{"formula": "AgAl6Cu3", "sg": "#156", "case": "Sn_Al center (site 4 of 6), 1 in every 24 substituted", "xc": "PBEsol", "electronic density of states near the Fermi level (within about 0.4 eV) [states/eV per atom]": 0.292}
{"formula": "Cu3O4Sr", "sg": "#123", "case": "neutral Sr_i center, calculated in a cell of 32 atoms", "xc": "optPBE-vdW", "electronic density of states near the Fermi level (within about 0.4 eV) [states/eV per atom]": 0.363, "spin polarization near E_F [%]": 6.92, "total magnetic moment per cell [Bohr magnetons]": 1.829, "largest local magnetic moment (spin contribution) [Bohr magnetons]": 0.413}
{"formula": "TiNb2C2", "sg": "C2/c", "xc": "r2SCAN", "electronic density of states near the Fermi level (within about 0.4 eV) [states/eV per atom]": 0.501}
{"formula": "C2GeSi9", "sg": "#25", "case": "P_Si center (site 2 of 9), 1 in every 36 substituted", "xc": "PBEsol", "electronic density of states near the Fermi level (within about 0.4 eV) [states/eV per atom]": 0.116}
{"formula": "BaIn5Pt", "sg": "#123", "case": "neutral V_Pt center, calculated in a cell of 28 atoms", "xc": "r2SCAN+SOC", "electronic density of states near the Fermi level (within about 0.4 eV) [states/eV per atom]": 0.387}
{"formula": "Ge3Pt6Si", "sg": "#12", "case": "neutral V_Pt center (next to 3 Ge, 4 Pt and 2 Si), calculated in a cell of 30 atoms", "xc": "r2SCAN+SOC", "electronic density of states near the Fermi level (within about 0.4 eV) [states/eV per atom]": 0.340}
{"formula": "Au3In3Pd2", "sg": "#157", "case": "Cd_Au center, 1 in every 9 substituted", "xc": "HSE06", "remark": "doubtful", "electronic density of states near the Fermi level (within about 0.4 eV) [states/eV per atom]": 0.211}
{"formula": "Ge4Ir", "sg": "#152", "case": "Fe_Ir center, 1 in every 6 substituted", "xc": "AM05", "electronic density of states near the Fermi level (within about 0.4 eV) [states/eV per atom]": 0.265}
{"formula": "Ga4InIrY", "sg": "#123", "case": "neutral In_Ga center, calculated in a cell of 28 atoms", "xc": "mBEEF", "electronic density of states near the Fermi level (within about 0.4 eV) [states/eV per atom]": 0.287}
{"formula": "In5Ti2", "sg": "#127", "xc": "LDA", "electronic density of states near the Fermi level (within about 0.4 eV) [states/eV per atom]": 0.695}
{"formula": "ZrVB4", "sg": "P6/mmm", "case": "Nb substituting for Zr, 1 in 4", "xc": "optB88-vdW", "electronic density of states near the Fermi level (within about 0.4 eV) [states/eV per atom]": 0.376}
{"formula": "Al7In6", "sg": "#166", "xc": "PBEsol", "electronic density of states near the Fermi level (within about 0.4 eV) [states/eV per atom]": 0.426}